Simulation summary

Q: What does RPBE//rev-vdW-DF2 give for the reaction AlH2(N(CH3)2)* → AlH(N(CH3)2)* + H* on Al-terminated NiAl(100)?
A: The activation barrier from the adsorbed reactant is 0.37 eV and the energy of the transition state relative to the gas-phase reactant is -1.68 eV.

Q: What does r2SCAN+rVV10//rev-vdW-DF2 give for the reaction CNH2* → NH2* + C* on Sc/Si-terminated ScSi(010) (axes c < a < b) (remark: the same calculation in rev-vdW-DF2 missed its lab check)?
A: The activation barrier from the adsorbed reactant is 0.87 eV.

Q: What does rev-vdW-DF2 give for Ni(cyclo[CCHCHCHCH])(CH2CHCH2)* dissociation on Al-terminated Ni2Al3(10-11) (forming Ni(CH2CHCH2)* + cyclo[CCHCHCHCH]*) (remark: this method missed its lab check; an adsorbate's ring lies on the surface, and has nearly left its metal)?
A: The activation barrier from the adsorbed reactant is 0.42 eV.

Q: What does rev-vdW-DF2 give for the dissociation of adsorbed N2H4 into 2 adsorbed NH2 on Ru(10-15) with 8.9 preadsorbed NH per nm² (1.35 nm² surface supercell) (remark: this method missed its lab check on clean surfaces' barriers; the layer rearranges into a higher form than its reference, and a lower one may exist)?
A: The activation barrier from the adsorbed reactant is 0.60 eV, the reverse activation barrier from the separately adsorbed products is 2.82 eV and the energy of the transition state less that on the clean surface, both relative to the gas is 1.27 eV.

Task: estimate the r2SCAN+rVV10//rev-vdW-DF2 result for the reaction RhCl(CO)2* → Rh(CO)2* + Cl* on Rh(211) precovered with 7.5 CH3 per nm² (1.07 nm² cell) (remark: the same calculation in rev-vdW-DF2 missed its lab check on clean surfaces' barriers; the layer rearranges into a higher form than its reference, and a lower one may exist; the barrier may be too high, as the path starts above the reactants' lowest state; the saddle has no imaginary mode on a rigid slab; the slab's lower magnetic state isn't used).
Answer: activation barrier from the adsorbed reactant 0.40 eV

Q: What does rev-vdW-DF2 give for the reaction Ru(Me-amd)2(CO)2* → Ru(CH3NC(CH3)NCH2)(Me-amd)(CO)2* + H* on Al-terminated RuAl(100) precovered with 14.9 Al per nm² (1.61 nm² cell, Me-amd: N,N'-dimethylacetamidinate) (remark: this method missed its lab check on clean surfaces' barriers; the surface itself rearranges; the layer is metastable)?
A: The activation barrier from the adsorbed reactant is 1.53 eV and the energy of the transition state relative to the gas-phase reactant is -0.70 eV.

Q: What does RPBE//rev-vdW-DF2 give for the reaction SiCl* → Cl* + Si* on Si-terminated NiSi2(111) precovered with 15.6 Si per nm² (1.15 nm² cell) (remark: the surface itself rearranges; the barrier may be too high, as the path starts above the reactants' lowest state)?
A: The activation barrier from the adsorbed reactant is 1.02 eV and the reverse activation barrier from the separately adsorbed products is 0.79 eV.

Task: estimate the RPBE//rev-vdW-DF2 result for the reaction CHCHCCHC* → CHCCHC* + CH* on Si-terminated HfSi(210) (axes b < c < a).
Answer: activation barrier from the adsorbed reactant 1.65 eV

Q: What does r2SCAN+rVV10//rev-vdW-DF2 give for the reaction IrCp(CO)2* → Ir(CO)2* + (Cp)* on Ir(111) precovered with 1.2 (Cp) per nm² (1.61 nm² surface supercell) (remark: the same calculation in rev-vdW-DF2 missed its lab check on clean surfaces' barriers; an adsorbate's ring lies on the surface, and has nearly left its metal)?
A: The activation barrier from the adsorbed reactant is 0.52 eV.

Task: estimate the RPBE//rev-vdW-DF2 result for the elementary step *HCl → *Cl + *H on the Si/Ti-terminated (0001) surface of Ti5Si3 (remark: the program warned about an electronic state; the saddle is mainly another motion than the bond's breaking).
Answer: activation barrier from the adsorbed reactant 0.01 eV and energy of the transition state relative to the gas-phase reactant -0.08 eV

Task: estimate the optB88-vdW//rev-vdW-DF2 result for the elementary step SiH(CH3)3* → Si(CH3)3* + H* on N(CH3)2-covered Mo(110) with 4.5 preadsorbed N(CH3)2 per nm² (1.12 nm² surface supercell) (remark: the same calculation in rev-vdW-DF2 missed its lab check on clean surfaces' barriers; the layer rearranges into a higher form than its reference, and a lower one may exist).
Answer: activation barrier from the adsorbed reactant 1.39 eV and energy of the transition state relative to the gas-phase reactant 0.90 eV

Q: What does optB88-vdW//rev-vdW-DF2 give for the reaction Ti(C6H6)2* → Ti(C6H6)* + C6H6* on Si-terminated C54-TiSi2(111) precovered with 1.7 C6H6 per nm² (1.82 nm² surface supercell) (remark: the same calculation in rev-vdW-DF2 missed its lab check on clean surfaces' barriers; the path may rise further; only an estimate, as no saddle converged)?
A: The activation barrier from the adsorbed reactant is 0.86 eV.

Q: What does r2SCAN+rVV10//rev-vdW-DF2 give for SiH3Cl* dissociation to SiH2Cl* + H* over Si-precovered, Si-terminated TaSi2(10-12) (11.8 adatoms/nm²) (1.53 nm² surface supercell) (remark: the same calculation in rev-vdW-DF2 missed its lab check on clean surfaces' barriers)?
A: The activation barrier from the adsorbed reactant is 0.49 eV, the reverse activation barrier from the separately adsorbed products is 1.82 eV and the energy of the transition state relative to the gas-phase reactant is 0.07 eV.

Task: estimate the r2SCAN+rVV10//rev-vdW-DF2 result for the reaction Cu(P(CH3)3)(acac)* → Cu(CH3C(O)CHC(CH2)O)(P(CH3)3)* + H* on Al-terminated θ-CuAl2(001) precovered with 5.5 C2H5 per nm² (1.83 nm² cell, acac: acetylacetonate) (remark: the same calculation in rev-vdW-DF2 missed its lab check on clean surfaces' barriers; the surface itself rearranges; an adsorbed state may be short-lived; it may split as it lands; the layer rearranges into a higher form than its reference, and a lower one may exist).
Answer: activation barrier from the adsorbed reactant 1.03 eV

Q: What does r2SCAN+rVV10//rev-vdW-DF2 give for the reaction Si2H6* → 2 SiH3* on Si-terminated tetragonal MoSi2(112) precovered with 2.4 (CH3)3CN per nm² (1.65 nm² surface supercell) (remark: the same calculation in rev-vdW-DF2 missed its lab check on clean surfaces' barriers)?
A: The activation barrier from the adsorbed reactant is 1.25 eV, the reverse activation barrier from the separately adsorbed products is 2.11 eV and the energy of the transition state relative to the gas-phase reactant is 0.91 eV.

Task: estimate the RPBE//rev-vdW-DF2 result for Co/Si-terminated CoSi2(110): SiI3OC(CH3)(CHC(CH3)(O))* -> SiI2OC(CH3)(CHC(CH3)(O))* + I* (remark: a lower, chelated state may have been missed; the saddle has no imaginary mode on a rigid slab; the reactant is unbound in this method, so this means little).
Answer: activation barrier from the adsorbed reactant 0.44 eV

Q: What does optB88-vdW//rev-vdW-DF2 give for the reaction TaCp(CO)3* → TaCp(CO)2* + CO* on N-terminated ε-TaN(10-11) (remark: the same calculation in rev-vdW-DF2 missed its lab check; the saddle has no imaginary mode on a rigid slab; an earlier saddle may be higher)?
A: The activation barrier from the adsorbed reactant is 0.24 eV.

Q: What does RPBE//rev-vdW-DF2 give for the reaction CHCHCHCHC* → CHCHCHC* + CH* on Al/Cu-terminated η2-CuAl(001) (axes b < c < a)?
A: The activation barrier from the adsorbed reactant is 1.66 eV.

Task: estimate the RPBE//rev-vdW-DF2 result for the reaction Al(C2H5)(CH3O)* → Al(CH3O)* + C2H5* on Al-terminated D023-ZrAl3(110).
Answer: activation barrier from the adsorbed reactant 0.91 eV

Task: estimate the RPBE//rev-vdW-DF2 result for splitting of SiH3OC(CH3)(CHC(CH3)(O))* on Pt(111) into co-product adsorbates acetylacetonate (acac*) and SiH3* (acac: acetylacetonate) (remark: a lower, chelated state may have been missed; the path may rise further; it probably has a faster way to split; only an estimate, as no saddle converged; further bonds break past the saddle; the reactant is unbound in this method, so this means little; the top lies below the separated reactants or products).
Answer: activation barrier from the adsorbed reactant -0.06 eV

Q: What does rev-vdW-DF2 give for the reaction SiCH3* → CH3* + Si* on Ni-terminated δ-Ni2Si(100) (axes b < a < c) precovered with 2.9 PF3 per nm² (1.05 nm² cell) (remark: this method missed its lab check on clean surfaces' barriers)?
A: The activation barrier from the adsorbed reactant is 1.19 eV, the reverse activation barrier from the separately adsorbed products is 0.82 eV and the energy of the transition state less that on the clean surface, both relative to the gas is 0.30 eV.

Task: estimate the optB88-vdW//rev-vdW-DF2 result for the dissociation step SiH3CH3(a) → CH3(a) + SiH3(a) on the Si-terminated NbSi2(10-12) slab with extra Si preadsorbed at an areal density of 13.7 nm⁻² (1.53 nm² surface supercell) (remark: the same calculation in rev-vdW-DF2 missed its lab check on clean surfaces' barriers; the layer has a lower arrangement that the search missed).
Answer: activation barrier from the adsorbed reactant 1.71 eV and energy of the transition state relative to the gas-phase reactant 1.26 eV

Task: estimate the RPBE//rev-vdW-DF2 result for the dissociation of adsorbed SiCl4 into adsorbed SiCl3 and Cl on CH2CHCH2-precovered Co/Si-terminated CoSi(100) (3.4 CH2CHCH2/nm²) (1.17 nm² surface supercell) (remark: the layer rearranges into a higher form than its reference, and a lower one may exist; the reactant is unbound in this method, so this means little).
Answer: activation barrier from the adsorbed reactant 1.97 eV

Q: What does rev-vdW-DF2 give for dissociation of adsorbed Ti(CH3)Cl3 into Ti(CH2)Cl3* and H* on Al-terminated Al3Ti(110) bearing 3.6 CH3CH(CH2)CH3 per nm² (1.4 nm² surface supercell) (remark: this method missed its lab check on clean surfaces' barriers; a lower path may have been missed)?
A: The activation barrier from the adsorbed reactant is 1.50 eV and the energy of the transition state relative to the gas-phase reactant is 0.95 eV.